First-principles data

A substitutional boron impurity at the phosphorus site in zincblende aluminum phosphide (charge -2) was studied in DFT-PBEsol, where its nearest-neighbor B–Al distance (4 Al atoms) equals 2.06 Å and its radial force constant k_r between B and each of its 4 nearest Al neighbours equals 8.6 eV/Å².